First-principles data

compound & case & theory & remark & result \\
\hline
β-Si3N4(0001) with NH2 and NH coverages of 6.0 and 6.0 nm⁻² & etch step (*N)2(*NH)Zr(NH2) + HCl(g) → (*N)2(*NH)ZrCl + NH3(g) (HCl replacing NH2; Zr in place of the reacting Si atom; the site also has a dative bond to *NH), 1.50 nm² surface cell & HSE06-D3(BJ)//r2SCAN+rVV10 & - & computed thin-slab energy gap before the reaction step, taking surface states into account 4.14 eV; pre-reaction highest occupied energy level of the slab with respect to vacuum -4.87 eV; E_LUMO − E_vac of the slab before reaction -0.73 eV; computed thin-slab band gap including surface states after the reaction step and removal of any gaseous product 4.44 eV; vacuum-aligned highest occupied level of the product slab, free of gaseous products -5.38 eV; lowest unoccupied energy level of the slab relative to vacuum after the reaction step and removal of any gaseous product -0.94 eV \\
Si0.5Ge0.5(100)-(2×1), with one F on each dimer atom & etch step (*Ge)(*GeF)(*Si)SiF + F2(g) → (*Ge)(*GeF)SiF2 + *SiF (F2 breaking the Si-Si back bond), at the Si that starts bonded to F at 1.59, Si at 2.35, Ge at 2.39 and Ge at 2.47 Å, whose 2.35 Å bond breaks, 1.22 nm² cell & r2SCAN+rVV10 & its k-points omit Γ, so the gap may be too wide; one random arrangement of the alloy & computed thin-slab energy gap before the reaction step, taking surface states into account 1.41 eV; computed thin-slab band gap including surface states after the reaction step and removal of any gaseous product 1.62 eV \\
α-cristobalite SiO2(101) with 4.9 single silanols per nm² & etch step (*O)2(*S)SiF + H2O(g) → (*O)2SiF(OH) + *SH (H2O breaking the Si-S back bond; S in place of one of the site's O neighbours), 1.63 nm² cell & HSE06-D3(BJ)//r2SCAN+rVV10 & - & computed thin-slab energy gap before the reaction step, taking surface states into account 6.44 eV; pre-reaction highest occupied energy level of the slab with respect to vacuum -7.87 eV; E_LUMO − E_vac of the slab before reaction -1.43 eV; computed electronic band gap of the thin slab in the transition structure, with surface states included 6.80 eV; computed E_gap (thin slab, incl. surface states, products adsorbed) 6.22 eV \\
H-covered Si(111) with one adatom bound to each topmost Si & etch step (*Si)SiH(OH)2 + HF(g) → *SiH + SiHF(OH)2(g) (HF breaking the last Si-Si back bond), 1.15 nm² surface cell & r2SCAN+rVV10 & its k-points omit Γ, so the gap may be too wide & computed thin-slab energy gap before the reaction step, taking surface states into account 1.43 eV; computed electronic band gap of the thin slab in the transition structure, with surface states included 1.44 eV; computed thin-slab band gap including surface states after the reaction step and removal of any gaseous product 1.43 eV \\
a-Si2N2O with coverages of 1.7 nm⁻² for NH2, 3.4 nm⁻² for OH and 3.4 nm⁻² for NH & etch step (*NH)2(*O)SiF + HF(g) + HF(g) → (*NH)(*O)SiF2 + *NH2 + HF(g) (HF breaking the Si-N back bond, with a second HF as the proton's relay), initial-state bond distances at the Si site: 1.59 Å to F, 1.64 Å to O, 1.69 and 1.71 Å to N, with the 1.71 Å bond breaking, surface cell of 1.18 nm² & HSE06-D3(BJ)//r2SCAN+rVV10 & one patch of a glass that a learned potential made; one site of one small amorphous model; the saddle covers only a later part of the step; the saddle covers only part of the step; the surface is metastable, as it has a lower form & computed electronic band gap of the thin slab in the transition structure, with surface states included 5.22 eV \\
(100) face of germanium in the 2×1 reconstruction, with each dimer passivated by one OH and one H and OH confined to one side of the row & etch step (*Ge)2(*GeH)Ge(OH) + HCl(g) → (*Ge)2(*GeH)GeCl + H2O(g) (HCl replacing OH), at the Ge that starts bonded to O at 1.80, Ge at 2.44, Ge at 2.45 and Ge at 2.52 Å, whose 1.80 Å bond breaks, 1.28 nm² cell & r2SCAN+rVV10 & its k-points omit Γ, so the gap may be too wide & computed thin-slab energy gap before the reaction step, taking surface states into account 1.40 eV; computed thin-slab band gap including surface states after the reaction step and removal of any gaseous product 1.39 eV \\
clean GaN(11-20) surface & reaction SiH2Cl2(g) → SiH2Cl* + Cl* (dissociative adsorption; SiH2Cl goes to the N atom and Cl to the Ga atom) at two bonded surface atoms (bare Ga and bare N), 1.14 nm² supercell & HSE06-D3(BJ)//r2SCAN+rVV10 & its k-points omit Γ, so the gap may be too wide & computed E_LUMO − E_HOMO of the thin slab before the step (surface states counted) 3.94 eV; vacuum-aligned highest occupied eigenvalue of the initial slab -6.65 eV; vacuum-referenced LUMO level of the slab prior to the reaction -2.70 eV; computed energy gap of the thin slab including surface states with the products bound to the surface 3.87 eV \\
4H-SiC(0001), with one OH on each top Si atom & etch step (*C)3Si(OH) + H2O(g) + H2O(g) → (*C)2Si(OH)2 + *CH + H2O(g) (H2O breaking the Si-C back bond, with a second H2O as the proton's relay), 0.98 nm² cell & HSE06-D3(BJ)//r2SCAN+rVV10 & on the hexagonally stacked one of this polytype's two terraces; the saddle covers only a later part of the step & computed electronic band gap of the thin slab in the transition structure, with surface states included 3.29 eV \\